Relaxed structures from a DFT study of HCl adsorbed on Si-terminated NbSi2(10-12) precovered with 9.1 Cl per nm²

They can include metastable forms and reference structures, such as a clean host or a free molecule. Learned potentials proposed many of the starting structures, and made any amorphous part.

A slab (Cl15HNb27Si60), relaxed in rev-vdW-DF2 with the first 45 atoms held:
103
Lattice="14.3393 0 0 -4.658 10.7008 0 0 0 25" pbc="T T F"
Si 10.837 1.617 6
Si 6.56 2.243 6.037
Si -0.275 5.184 6
Si 9.787 5.81 6.037
Si 2.952 8.751 6
Si -1.325 9.377 6.037
Si 13.782 0.504 6.487
Si 2.67 4.071 6.487
Si 5.897 7.638 6.487
Nb 8.364 0.541 6.881
Si 4.105 1.081 6.863
Nb 11.592 4.108 6.881
Si 7.332 4.648 6.863
Nb 0.479 7.674 6.881
Si 10.559 8.215 6.863
Nb 0.284 2.986 7.313
Nb 3.511 6.553 7.313
Nb 6.738 10.12 7.313
Nb 1.702 0.082 7.744
Nb 4.929 3.648 7.744
Nb 8.156 7.215 7.744
Si 9.119 3.031 7.763
Si -1.993 6.598 7.763
Si 1.234 10.165 7.763
Si 12.238 1.901 8.138
Si 1.126 5.468 8.138
Si 4.353 9.035 8.138
Si 6.803 2.023 8.588
Si 2.526 2.649 8.626
Si 10.03 5.59 8.588
Si 5.753 6.216 8.626
Si -1.082 9.157 8.588
Si 8.981 9.783 8.626
Si 9.748 0.911 9.076
Si -1.364 4.478 9.076
Si 1.863 8.045 9.076
Nb 4.331 0.947 9.47
Si 0.071 1.487 9.451
Nb 7.558 4.514 9.47
Si 3.298 5.054 9.451
Nb 10.785 8.081 9.47
Si 6.525 8.621 9.451
Nb 10.589 3.393 9.901
Nb -0.523 6.96 9.901
Nb 2.704 10.526 9.901
Nb 12.002 0.475 10.27
Nb 0.897 4.083 10.312
Si 8.329 6.995 10.318
Nb 4.127 7.594 10.286
Si 5.093 3.444 10.373
Si -2.751 10.596 10.381
Si 8.214 2.281 10.682
Si 11.429 5.881 10.681
Si 0.31 9.424 10.721
Si 12.886 3.095 11.189
Si 5.984 5.967 11.227
Si 1.71 6.658 11.221
Si 9.183 9.542 11.186
Si 4.95 10.223 11.231
Si 2.621 2.43 11.325
Si 5.693 1.308 11.697
Si 8.94 4.913 11.688
Si -2.181 8.453 11.673
Nb 3.551 5.017 11.985
Nb 6.765 8.52 11.965
Nb 0.232 1.355 12.064
Si 10.468 1.829 12.101
Si -0.767 5.432 12.063
Si 2.475 9.018 12.127
Nb 9.842 7.334 12.406
Nb 3.411 0.117 12.63
Nb 6.592 3.709 12.584
Si 12.268 0.287 12.821
Nb 7.963 0.916 12.827
Nb 11.183 4.384 12.762
Nb 0.014 7.995 12.85
Si 4.455 7.996 12.84
Si 4.196 2.804 13.088
Si 7.521 6.4 13.111
Si -3.73 9.876 13.134
Si 1.279 5.077 13.234
Si 8.988 3.173 13.382
Si -2.208 6.615 13.665
Si 1.202 10.214 13.707
Si 12.619 2.453 13.827
Si 0.673 3.009 14.082
Cl 3.998 6.377 14.175
Si 6.23 9.402 14.238
Cl 6.707 2.193 14.739
Cl 9.739 8.668 14.723
Cl -1.399 9.236 14.675
Cl 3.465 1.699 14.796
Cl 6.832 5.338 14.822
Cl 1 6.629 14.845
Cl 4.619 10.687 14.91
Cl 9.902 4.041 15.092
Cl 12.236 1.632 15.8
Cl -2.155 6.348 15.758
Cl 1.515 9.915 15.77
Cl 6.72 8.7 16.116
Cl 0.839 3.075 16.16
H 12.067 3.251 17.527
Cl 11.758 3.997 18.547

A slab (Cl15HNb27Si60), relaxed in rev-vdW-DF2 with the first 45 atoms held:
103
Lattice="14.3393 0 0 -4.658 10.7008 0 0 0 25" pbc="T T F"
Si 10.837 1.617 6
Si 6.56 2.243 6.037
Si -0.275 5.184 6
Si 9.787 5.81 6.037
Si 2.952 8.751 6
Si -1.325 9.377 6.037
Si 13.782 0.504 6.487
Si 2.67 4.071 6.487
Si 5.897 7.638 6.487
Nb 8.364 0.541 6.881
Si 4.105 1.081 6.863
Nb 11.592 4.108 6.881
Si 7.332 4.648 6.863
Nb 0.479 7.674 6.881
Si 10.559 8.215 6.863
Nb 0.284 2.986 7.313
Nb 3.511 6.553 7.313
Nb 6.738 10.12 7.313
Nb 1.702 0.082 7.744
Nb 4.929 3.648 7.744
Nb 8.156 7.215 7.744
Si 9.119 3.031 7.763
Si -1.993 6.598 7.763
Si 1.234 10.165 7.763
Si 12.238 1.901 8.138
Si 1.126 5.468 8.138
Si 4.353 9.035 8.138
Si 6.803 2.023 8.588
Si 2.526 2.649 8.626
Si 10.03 5.59 8.588
Si 5.753 6.216 8.626
Si -1.082 9.157 8.588
Si 8.981 9.783 8.626
Si 9.748 0.911 9.076
Si -1.364 4.478 9.076
Si 1.863 8.045 9.076
Nb 4.331 0.947 9.47
Si 0.071 1.487 9.451
Nb 7.558 4.514 9.47
Si 3.298 5.054 9.451
Nb 10.785 8.081 9.47
Si 6.525 8.621 9.451
Nb 10.589 3.393 9.901
Nb -0.523 6.96 9.901
Nb 2.704 10.526 9.901
Nb 12.005 0.491 10.279
Nb 0.887 4.079 10.303
Si 8.328 7.002 10.322
Nb 4.13 7.594 10.286
Si -2.778 10.592 10.343
Si 5.094 3.45 10.367
Si 8.224 2.281 10.68
Si 11.413 5.847 10.723
Si 0.315 9.423 10.698
Si 12.867 3.13 11.232
Si 5.992 5.971 11.227
Si 1.72 6.652 11.211
Si 9.196 9.552 11.199
Si 4.952 10.217 11.226
Si 2.61 2.457 11.316
Si 5.714 1.327 11.682
Si 8.998 4.936 11.711
Si -2.15 8.496 11.664
Nb 0.225 1.36 12.047
Nb 3.552 5.003 11.99
Si -0.783 5.455 12.019
Nb 6.766 8.52 11.974
Si 10.487 1.826 12.086
Si 2.479 9.024 12.114
Nb 3.402 0.19 12.434
Nb 9.834 7.372 12.425
Nb 6.598 3.725 12.561
Si 12.264 0.231 12.813
Nb 7.952 0.892 12.816
Nb 0.036 7.963 12.837
Si 4.441 7.979 12.837
Nb 11.24 4.403 13.002
Si 4.184 2.766 13.084
Si 7.538 6.394 13.12
Si -3.669 9.909 13.131
Si 1.26 5.006 13.184
Si 8.973 3.15 13.333
Si -2.233 6.847 13.621
Si 1.117 10.198 13.658
Si 12.592 2.291 13.883
Si 0.728 2.933 14.045
Cl 4.012 6.344 14.158
Si 6.192 9.337 14.251
Cl 3.507 1.473 14.745
Cl 6.731 2.204 14.715
Cl 9.691 8.775 14.724
Cl 6.825 5.342 14.826
Cl 1.059 6.584 14.795
Cl 4.599 10.666 14.91
Cl -1.481 8.439 15.003
Cl 9.737 3.852 15.168
Cl -1.925 5.319 15.225
Cl 1.341 9.99 15.777
Cl 12.302 1.635 15.888
Cl 0.961 3.012 16.113
Cl 6.693 8.675 16.134
H 2.661 8.283 16.838
Cl 3.389 7.501 17.581

A slab (Cl15HNb27Si60), relaxed in rev-vdW-DF2 with the first 45 atoms held:
103
Lattice="14.3393 0 0 -4.658 10.7008 0 0 0 25" pbc="T T F"
Si 10.837 1.617 6
Si 6.56 2.243 6.037
Si -0.275 5.184 6
Si 9.787 5.81 6.037
Si 2.952 8.751 6
Si -1.325 9.377 6.037
Si 13.782 0.504 6.487
Si 2.67 4.071 6.487
Si 5.897 7.638 6.487
Nb 8.364 0.541 6.881
Si 4.105 1.081 6.863
Nb 11.592 4.108 6.881
Si 7.332 4.648 6.863
Nb 0.479 7.674 6.881
Si 10.559 8.215 6.863
Nb 0.284 2.986 7.313
Nb 3.511 6.553 7.313
Nb 6.738 10.12 7.313
Nb 1.702 0.082 7.744
Nb 4.929 3.648 7.744
Nb 8.156 7.215 7.744
Si 9.119 3.031 7.763
Si -1.993 6.598 7.763
Si 1.234 10.165 7.763
Si 12.238 1.901 8.138
Si 1.126 5.468 8.138
Si 4.353 9.035 8.138
Si 6.803 2.023 8.588
Si 2.526 2.649 8.626
Si 10.03 5.59 8.588
Si 5.753 6.216 8.626
Si -1.082 9.157 8.588
Si 8.981 9.783 8.626
Si 9.748 0.911 9.076
Si -1.364 4.478 9.076
Si 1.863 8.045 9.076
Nb 4.331 0.947 9.47
Si 0.071 1.487 9.451
Nb 7.558 4.514 9.47
Si 3.298 5.054 9.451
Nb 10.785 8.081 9.47
Si 6.525 8.621 9.451
Nb 10.589 3.393 9.901
Nb -0.523 6.96 9.901
Nb 2.704 10.526 9.901
Nb 12.005 0.491 10.278
Nb 0.888 4.079 10.304
Si 8.329 7.001 10.322
Nb 4.13 7.594 10.287
Si -2.778 10.592 10.344
Si 5.093 3.45 10.367
Si 8.223 2.281 10.679
Si 11.413 5.846 10.724
Si 0.314 9.423 10.698
Si 12.867 3.13 11.233
Si 5.991 5.971 11.227
Si 1.72 6.652 11.212
Si 9.197 9.551 11.198
Si 4.952 10.217 11.225
Si 2.61 2.455 11.316
Si 5.713 1.327 11.678
Si 8.999 4.936 11.711
Si -2.15 8.495 11.664
Nb 0.225 1.359 12.047
Nb 3.551 5.002 11.991
Si -0.783 5.455 12.021
Nb 6.766 8.52 11.974
Si 10.487 1.827 12.084
Si 2.476 9.024 12.112
Nb 3.403 0.189 12.437
Nb 9.834 7.371 12.425
Nb 6.599 3.724 12.558
Si 12.264 0.23 12.81
Nb 7.953 0.893 12.812
Nb 0.036 7.964 12.838
Si 4.438 7.985 12.838
Nb 11.24 4.401 13.005
Si 4.184 2.765 13.084
Si 7.538 6.393 13.118
Si -3.672 9.907 13.133
Si 1.26 5.011 13.189
Si 8.974 3.15 13.334
Si -2.234 6.848 13.622
Si 1.122 10.203 13.66
Si 12.59 2.284 13.889
Si 0.723 2.935 14.042
Cl 4.016 6.349 14.164
Si 6.179 9.331 14.248
Cl 3.508 1.47 14.748
Cl 6.72 2.2 14.704
Cl 9.681 8.774 14.727
Cl 6.832 5.332 14.822
Cl 1.063 6.585 14.802
Cl 4.613 10.687 14.899
Cl -1.484 8.444 15.002
Cl 9.739 3.838 15.171
Cl -1.929 5.322 15.227
Cl 1.372 9.938 15.769
Cl 12.302 1.619 15.889
Cl 0.957 3.005 16.111
Cl 6.641 8.643 16.136
H 7.264 0.748 17.28
Cl 8.019 1.462 18.062

A slab (Cl15HNb27Si60), relaxed in rev-vdW-DF2 with the first 45 atoms held:
103
Lattice="14.3393 0 0 -4.658 10.7008 0 0 0 25" pbc="T T F"
Si 10.837 1.617 6
Si 6.56 2.243 6.037
Si -0.275 5.184 6
Si 9.787 5.81 6.037
Si 2.952 8.751 6
Si -1.325 9.377 6.037
Si 13.782 0.504 6.487
Si 2.67 4.071 6.487
Si 5.897 7.638 6.487
Nb 8.364 0.541 6.881
Si 4.105 1.081 6.863
Nb 11.592 4.108 6.881
Si 7.332 4.648 6.863
Nb 0.479 7.674 6.881
Si 10.559 8.215 6.863
Nb 0.284 2.986 7.313
Nb 3.511 6.553 7.313
Nb 6.738 10.12 7.313
Nb 1.702 0.082 7.744
Nb 4.929 3.648 7.744
Nb 8.156 7.215 7.744
Si 9.119 3.031 7.763
Si -1.993 6.598 7.763
Si 1.234 10.165 7.763
Si 12.238 1.901 8.138
Si 1.126 5.468 8.138
Si 4.353 9.035 8.138
Si 6.803 2.023 8.588
Si 2.526 2.649 8.626
Si 10.03 5.59 8.588
Si 5.753 6.216 8.626
Si -1.082 9.157 8.588
Si 8.981 9.783 8.626
Si 9.748 0.911 9.076
Si -1.364 4.478 9.076
Si 1.863 8.045 9.076
Nb 4.331 0.947 9.47
Si 0.071 1.487 9.451
Nb 7.558 4.514 9.47
Si 3.298 5.054 9.451
Nb 10.785 8.081 9.47
Si 6.525 8.621 9.451
Nb 10.589 3.393 9.901
Nb -0.523 6.96 9.901
Nb 2.704 10.526 9.901
Nb 12.005 0.491 10.278
Nb 0.888 4.078 10.303
Si 8.328 7.001 10.322
Nb 4.13 7.595 10.288
Si -2.778 10.592 10.344
Si 5.094 3.449 10.368
Si 8.224 2.281 10.68
Si 11.413 5.846 10.723
Si 0.314 9.423 10.697
Si 12.867 3.129 11.232
Si 5.991 5.97 11.227
Si 1.721 6.652 11.211
Si 9.196 9.552 11.198
Si 4.952 10.217 11.225
Si 2.611 2.456 11.317
Si 5.714 1.325 11.683
Si 8.999 4.935 11.711
Si -2.151 8.497 11.663
Nb 0.225 1.359 12.048
Nb 3.552 5.002 11.991
Si -0.781 5.452 12.017
Nb 6.766 8.52 11.975
Si 10.486 1.827 12.084
Si 2.474 9.028 12.114
Nb 3.403 0.188 12.436
Nb 9.833 7.371 12.425
Nb 6.599 3.723 12.561
Si 12.264 0.231 12.811
Nb 7.954 0.894 12.814
Nb 0.036 7.963 12.835
Si 4.436 7.985 12.839
Nb 11.241 4.401 13.003
Si 4.184 2.764 13.085
Si 7.538 6.393 13.118
Si -3.673 9.908 13.133
Si 1.26 5.003 13.183
Si 8.973 3.15 13.334
Si -2.232 6.842 13.612
Si 1.122 10.196 13.668
Si 12.59 2.286 13.888
Si 0.724 2.932 14.048
Cl 4.016 6.348 14.164
Si 6.177 9.332 14.249
Cl 3.508 1.47 14.746
Cl 6.73 2.198 14.715
Cl 9.684 8.772 14.727
Cl 6.829 5.333 14.822
Cl 1.067 6.589 14.792
Cl 4.608 10.683 14.908
Cl -1.483 8.462 15.005
Cl 9.741 3.847 15.17
Cl -1.928 5.329 15.225
Cl 1.378 9.949 15.756
Cl 12.306 1.622 15.891
Cl 0.956 3.017 16.114
Cl 6.646 8.639 16.135
H -0.487 7.478 17.158
Cl -0.33 6.936 18.324

A slab (Cl15HNb27Si60), relaxed in rev-vdW-DF2 with the first 45 atoms held:
103
Lattice="14.3393 0 0 -4.658 10.7008 0 0 0 25" pbc="T T F"
Si 10.837 1.617 6
Si 6.56 2.243 6.037
Si -0.275 5.184 6
Si 9.787 5.81 6.037
Si 2.952 8.751 6
Si -1.325 9.377 6.037
Si 13.782 0.504 6.487
Si 2.67 4.071 6.487
Si 5.897 7.638 6.487
Nb 8.364 0.541 6.881
Si 4.105 1.081 6.863
Nb 11.592 4.108 6.881
Si 7.332 4.648 6.863
Nb 0.479 7.674 6.881
Si 10.559 8.215 6.863
Nb 0.284 2.986 7.313
Nb 3.511 6.553 7.313
Nb 6.738 10.12 7.313
Nb 1.702 0.082 7.744
Nb 4.929 3.648 7.744
Nb 8.156 7.215 7.744
Si 9.119 3.031 7.763
Si -1.993 6.598 7.763
Si 1.234 10.165 7.763
Si 12.238 1.901 8.138
Si 1.126 5.468 8.138
Si 4.353 9.035 8.138
Si 6.803 2.023 8.588
Si 2.526 2.649 8.626
Si 10.03 5.59 8.588
Si 5.753 6.216 8.626
Si -1.082 9.157 8.588
Si 8.981 9.783 8.626
Si 9.748 0.911 9.076
Si -1.364 4.478 9.076
Si 1.863 8.045 9.076
Nb 4.331 0.947 9.47
Si 0.071 1.487 9.451
Nb 7.558 4.514 9.47
Si 3.298 5.054 9.451
Nb 10.785 8.081 9.47
Si 6.525 8.621 9.451
Nb 10.589 3.393 9.901
Nb -0.523 6.96 9.901
Nb 2.704 10.526 9.901
Nb 12.022 0.504 10.292
Si 5.106 3.44 10.35
Nb 0.892 4.054 10.316
Si 8.333 7.025 10.331
Nb 4.127 7.614 10.304
Si -2.811 10.589 10.348
Si 8.219 2.278 10.674
Si 11.408 5.835 10.707
Si 0.338 9.426 10.693
Si 1.732 6.67 11.147
Si 2.677 2.398 11.213
Si 12.83 3.092 11.233
Si 5.992 5.964 11.232
Si 9.199 9.565 11.256
Si 4.941 10.174 11.273
Si 5.712 1.329 11.688
Si -2.146 8.49 11.682
Si 8.919 4.973 11.767
Nb 0.249 1.381 12.004
Nb 3.534 4.997 11.977
Si -0.791 5.477 12.032
Nb 6.726 8.47 11.999
Si 10.44 1.757 12.09
Si 2.542 9.045 12.108
Nb 3.402 0.192 12.406
Nb 9.85 7.345 12.445
Nb 6.549 3.736 12.567
Si 12.275 0.049 12.848
Nb 7.945 0.909 12.825
Nb 0.088 7.946 12.795
Si 1.226 4.476 12.892
Si 4.198 7.516 12.944
Nb 11.247 4.412 12.966
Si 4.148 2.752 13.088
Si 8.948 3.175 13.324
Si 7.496 6.463 13.31
Si -3.647 9.895 13.275
Si -2.206 6.82 13.614
Si 1.116 10.162 13.655
Si 12.315 2.097 13.794
Si 2.138 6.58 13.878
Cl 0.715 2.82 14.208
Si 5.736 8.933 14.257
Cl 3.483 1.465 14.731
Cl 6.723 2.206 14.713
Cl 6.285 5.299 14.702
Cl 9.007 7.108 14.898
Cl 4.555 10.656 14.882
Cl -1.744 5.038 15.102
Cl -1.208 8.077 15.079
Cl 9.688 3.91 15.152
Cl -3.987 10.058 15.352
Cl 1.347 9.959 15.742
Cl 12.359 1.773 15.865
Cl 2.522 6.026 15.895
Cl 6.109 8.305 16.187
H 2.889 7.843 17.576
Cl 3.139 8.575 18.618

A slab (Cl14Nb27Si60), relaxed in rev-vdW-DF2 with the first 45 atoms held:
101
Lattice="14.3393 0 0 -4.658 10.7008 0 0 0 25" pbc="T T F"
Si 10.837 1.617 6
Si 6.56 2.243 6.037
Si -0.275 5.184 6
Si 9.787 5.81 6.037
Si 2.952 8.751 6
Si -1.325 9.377 6.037
Si 13.782 0.504 6.487
Si 2.67 4.071 6.487
Si 5.897 7.638 6.487
Nb 8.364 0.541 6.881
Si 4.105 1.081 6.863
Nb 11.592 4.108 6.881
Si 7.332 4.648 6.863
Nb 0.479 7.674 6.881
Si 10.559 8.215 6.863
Nb 0.284 2.986 7.313
Nb 3.511 6.553 7.313
Nb 6.738 10.12 7.313
Nb 1.702 0.082 7.744
Nb 4.929 3.648 7.744
Nb 8.156 7.215 7.744
Si 9.119 3.031 7.763
Si -1.993 6.598 7.763
Si 1.234 10.165 7.763
Si 12.238 1.901 8.138
Si 1.126 5.468 8.138
Si 4.353 9.035 8.138
Si 6.803 2.023 8.588
Si 2.526 2.649 8.626
Si 10.03 5.59 8.588
Si 5.753 6.216 8.626
Si -1.082 9.157 8.588
Si 8.981 9.783 8.626
Si 9.748 0.911 9.076
Si -1.364 4.478 9.076
Si 1.863 8.045 9.076
Nb 4.331 0.947 9.47
Si 0.071 1.487 9.451
Nb 7.558 4.514 9.47
Si 3.298 5.054 9.451
Nb 10.785 8.081 9.47
Si 6.525 8.621 9.451
Nb 10.589 3.393 9.901
Nb -0.523 6.96 9.901
Nb 2.704 10.526 9.901
Nb 12.022 0.505 10.293
Nb 0.892 4.055 10.316
Si 8.332 7.025 10.331
Nb 4.127 7.614 10.304
Si -2.812 10.589 10.348
Si 5.105 3.44 10.35
Si 8.219 2.278 10.674
Si 11.406 5.835 10.707
Si 0.338 9.426 10.694
Si 1.733 6.669 11.146
Si 2.677 2.398 11.214
Si 12.831 3.094 11.233
Si 5.991 5.963 11.231
Si 9.2 9.566 11.256
Si 4.941 10.174 11.273
Si 5.712 1.329 11.687
Si -2.146 8.49 11.683
Si 8.919 4.973 11.767
Nb 0.249 1.382 12.005
Nb 3.535 4.996 11.976
Si -0.792 5.475 12.029
Nb 6.725 8.469 12
Si 10.441 1.756 12.09
Si 2.542 9.043 12.107
Nb 3.402 0.191 12.407
Nb 9.849 7.346 12.445
Nb 6.549 3.735 12.566
Si 12.277 0.046 12.848
Nb 7.945 0.909 12.824
Nb 0.09 7.944 12.795
Si 1.227 4.489 12.896
Si 4.196 7.513 12.94
Nb 11.247 4.412 12.967
Si 4.149 2.751 13.087
Si 8.948 3.175 13.322
Si 7.495 6.461 13.309
Si -3.647 9.896 13.276
Si -2.208 6.821 13.611
Si 1.118 10.158 13.655
Si 12.32 2.096 13.788
Si 2.142 6.585 13.894
Cl 0.718 2.822 14.204
Si 5.727 8.927 14.255
Cl 3.483 1.464 14.732
Cl 6.723 2.205 14.714
Cl 6.281 5.297 14.7
Cl 9.002 7.109 14.899
Cl 4.56 10.661 14.88
Cl -1.741 5.033 15.102
Cl -1.207 8.073 15.078
Cl 9.688 3.91 15.152
Cl -3.982 10.058 15.355
Cl 1.353 9.948 15.745
Cl 12.363 1.77 15.861
Cl 2.518 6.077 15.9
Cl 6.081 8.291 16.191
